r2SCAN predicts that Au3 Mg2 Y3 Zn1 [Amm2] has an elastic stiffness C11 of 98.2 GPa, an elastic stiffness C12 of 73.4 GPa, an elastic stiffness C13 of 76.5 GPa, an elastic stiffness C22 of 115 GPa, an elastic stiffness C23 of 57.4 GPa and an elastic stiffness C33 of 109 GPa. r2SCAN gives Co1 Pd3 Sc4 [P4/mmm] an elastic stiffness C11 of 167 GPa, an elastic stiffness C12 of 78.3 GPa, an elastic stiffness C13 of 93.1 GPa, an elastic stiffness C33 of 173 GPa, an elastic stiffness C44 of 47.6 GPa and an elastic stiffness C66 of 50.6 GPa. r2SCAN predicts that Al2 C2 Cr3 Ti1 [P3m1] has a heat of formation of -0.28 eV/atom. r2SCAN predicts that Gd1 La1 N2 [R-3m] has an E_above_hull of 35 meV/atom, a cohesive energy per atom of 6.00 eV/atom and a volumetric mass density of 7.92 g/cm³. r2SCAN+U gives Cd1 F6 Ni1 Tl2 [Fm-3m] a calculated Eg of 3.88 eV. r2SCAN predicts that Au3 Ga1 La2 [Pmm2] (remark: metallic, and in good metals electrons carry most of the heat) has a B/G ratio of 3.21, a longitudinal sound velocity vL of 3.26 km s⁻¹, a speed of sound (transverse waves) of 1.53 km s⁻¹, a mean sound velocity vm of 1.72 km s⁻¹, a Debye temperature TD of 178 K and a minimal lattice thermal conductivity (k_min) of 0.42 W/m-K. r2SCAN+rVV10 gives Ag1 In2 Mn1 Te4 [Fmm2] a B0 of 34 GPa. r2SCAN predicts that Ba2 Ga1 Pt4 Zn3 [P-4m2] has an unscreened plasma energy of the conduction electrons of 4.09 eV, a lowest of the three principal unscreened plasma energies of 2.65 eV, a lowest plasmon excitation energy of 11.28 eV, a plasmonic quality factor −ε1/ε2 at 633 nm of 0.55, a solar absorptance αs (opaque) of 39 % and a visible light transmittance of a 10 nm film of 35 %. r2SCAN gives Mg1 S3 Zr1 [P21/m] a 4d orbital population per Zr atom (occupied states) of 2.6, a 3p orbital population per S atom (occupied states) of 4.9 and a mean energy of the filled sulfur 3p states measured from the valence band edge of -2.12 eV. r2SCAN+rVV10 predicts that As2 Cs2 S6 U1 [C2/m] has a heat of formation of -0.99 eV/atom. r2SCAN+U predicts that LaYCr2O8 [I-4m2] has a 3d orbital population per Cr atom (occupied states) of 3.9, a mean energy of the filled chromium 3d states measured from the valence band edge of -5.04 eV, a 2p orbital population per O atom (occupied states) of 4.7 and a mean energy of the filled oxygen 2p states measured from the valence band edge of -4.08 eV. r2SCAN gives Ga1 Mo3 S8 V1 [R3m] a B0 of 93 GPa.